{"formula": "CdHg2MgSSe3", "sg": "Pm", "xc": "r²SCAN", "average nearest-neighbor distance around Cd (CN = 4) [Å]": 2.636, "average nearest-neighbor distance around Hg (CN = 4) [Å]": 2.649}
{"formula": "Cs2Rb2Mg3CdP4", "sg": "Fmm2", "xc": "r²SCAN", "average nearest-neighbor distance around Cd (CN = 4) [Å]": 2.700}
{"formula": "ordered Mg₀.₂Zn₀.₂Cd₀.₆Te", "sg": "#1", "xc": "PBEsol", "average nearest-neighbor distance around Cd (CN = 4) [Å]": 2.809}
{"formula": "InCuCd₂Se₄", "sg": "#8", "xc": "r²SCAN", "average nearest-neighbor distance around Cd (CN = 4) [Å]": 2.642}
{"formula": "ordered Cs₀.₅Rb₀.₅Mg₀.₂₅Cd₀.₇₅P", "sg": "#42", "xc": "r²SCAN", "average nearest-neighbor distance around Cd (CN = 4) [Å]": 2.724}
{"formula": "ordered Mg₀.₂₅Cd₀.₅Hg₀.₂₅Se₀.₂₅Te₀.₇₅", "sg": "#8", "xc": "r²SCAN", "average nearest-neighbor distance around Cd (CN = 4) [Å]": 2.788, "average nearest-neighbor distance around Hg (CN = 4) [Å]": 2.805}